DFT results

Task: estimate the r2SCAN + SOC result for positive charge carriers (holes) in rhombohedral Ag3VSe3S [#160] (remark: The undoped crystal's own electrons and holes change the coefficient by 10 μV/K or more up to 10¹⁸ per cm³ at 600 K and up to 10¹⁹ at 900 K, and the second set's often at heavier doping and lower temperature too. Those values hang on the gap, and on giving electrons and holes the same relaxation time. r2SCAN usually makes a gap too narrow. HSE06 gives these bands a gap of 1.53 eV).
Answer: (PF/τ)_max (300 K, abs(S) ≥ 100 μV/K) 16 ×10¹⁰ W/(m K² s)

Task: estimate the HSE06 + SOC result for mobile electrons in orthorhombic zinc oxysulphate [#63].
Answer: largest ratio of power factor to scattering time at 300 K 2.8 ×10¹⁰ W/(m K² s), largest ratio of power factor to scattering time at 600 K 7.8 ×10¹⁰ W/(m K² s) and largest ratio of power factor to scattering time at 900 K 14 ×10¹⁰ W/(m K² s)

Q: What does r2SCAN + SOC give for positive charge carriers (holes) in monoclinic Bi2Si2O7 [#12]?
A: The largest ratio of power factor to scattering time at 300 K is 8.8 ×10¹⁰ W/(m K² s), the largest ratio of power factor to scattering time at 600 K is 21 ×10¹⁰ W/(m K² s) and the largest ratio of power factor to scattering time at 900 K is 32 ×10¹⁰ W/(m K² s).

Task: estimate the HSE06 + SOC result for positive charge carriers (holes) in orthorhombic Li2PtH2 [#71].
Answer: largest ratio of power factor to scattering time at 300 K 1.1 ×10¹⁰ W/(m K² s), largest ratio of power factor to scattering time at 600 K 4.9 ×10¹⁰ W/(m K² s) and largest ratio of power factor to scattering time at 900 K 8.0 ×10¹⁰ W/(m K² s)